Calculated properties

tetragonal Ba3In2O6(001) contacted by cubic Nb(110) by r2SCAN+rVV10 with HSE06 band edges (remark: this method failed a lab check: a barrier's change between two metals on one substrate) -> electron barrier -0.438 eV, hole barrier 2.55 eV
Pd–InAs(110) interface by r2SCAN with HSE06 band edges (remark: this method failed a lab check: a barrier's change between two contacts on one III–V crystal; this method failed a lab check: a barrier's change between two nitrides or other such compounds on Si or Ge) -> electron barrier -0.320 eV, hole barrier 0.570 eV
tetragonal CuPN2(101) contacted by cubic YPt3(100) by r2SCAN+rVV10 with HSE06 band edges (remark: this method failed a lab check: a barrier's change between two metals on one substrate) -> electron barrier 1.89 eV, hole barrier 1.40 eV
GeS monolayer on a Nb(100) electrode by r2SCAN+rVV10 with HSE06 band edges (remark: the sheet didn't stay whole; this method failed a lab check: a barrier's change between two contacts, against spectra) -> electron barrier 0.847 eV, hole barrier 1.55 eV
LuSi on Ge(111) by r2SCAN with HSE06 band edges -> electron barrier 0.455 eV, hole barrier 0.198 eV
C2/m Nb2Se(100) on F-43m GaAs(110) by r2SCAN+rVV10 with HSE06 band edges (remark: this method failed a lab check: a barrier's change between two metals on one substrate) -> electron barrier 0.778 eV, hole barrier 0.528 eV
Rh–Ge(100) interface by r2SCAN with HSE06 band edges -> electron barrier 0.656 eV, hole barrier -0.00333 eV; vs measured: Rh on Ge: Schottky barrier for electrons = 0.4 eV (300 K, n-type)
orthorhombic P(010) contacted by tetragonal TiAlN2(001) [rock salt (100)] by r2SCAN+rVV10 with HSE06 band edges (remark: this method failed a lab check: a barrier's change between two metals on one substrate) -> electron barrier 0.155 eV, hole barrier 0.238 eV
P63/mcm Hf5Al3N(10-10) on Pnma NaMgF3(010) by r2SCAN+rVV10 with HSE06 band edges (remark: this method failed a lab check: a barrier's change between two metals on one substrate) -> electron barrier 2.62 eV, hole barrier 6.99 eV
cubic SrTiO3(110) contacted by rhombohedral PtCoO2(01-12) by r2SCAN+rVV10 with HSE06 band edges (remark: this method failed a lab check: a barrier's change between two metals on one substrate) -> electron barrier 0.440 eV, hole barrier 2.90 eV
MoTe2 monolayer on an Ir(111) electrode by r2SCAN+rVV10 with HSE06 band edges (remark: this method failed a lab check: a barrier's change between two contacts, against spectra) -> electron barrier 0.789 eV, hole barrier 0.587 eV
orthorhombic As2SO6(001) contacted by hexagonal YB2(10-11) by r2SCAN+rVV10 with HSE06 band edges (remark: this method failed a lab check: a barrier's change between two metals on one substrate) -> electron barrier 3.01 eV, hole barrier 2.70 eV
monoclinic ZrO2(110) contacted by trigonal NiTe2(0001) by r2SCAN+rVV10 with HSE06 band edges (remark: this method failed a lab check: a barrier's change between two metals on one substrate) -> electron barrier 3.02 eV, hole barrier 2.19 eV
cubic GaSb(100) contacted by cubic TiN(100) by r2SCAN+rVV10 with HSE06 band edges (remark: this method failed a lab check: a barrier's change between two metals on one substrate) -> electron barrier 0.644 eV, hole barrier -0.0295 eV
tetragonal CdZnTe2(100) [zincblende (110)] contacted by hexagonal Be(0001) by r2SCAN+rVV10 with HSE06 band edges (remark: this method failed a lab check: a barrier's change between two metals on one substrate) -> electron barrier 0.305 eV, hole barrier 1.22 eV
I41/amd YSi2(001) on Pnma Sb2Se3(100) by r2SCAN+rVV10 with HSE06 band edges (remark: this method failed a lab check: a barrier's change between two metals on one substrate) -> electron barrier 0.676 eV, hole barrier 0.665 eV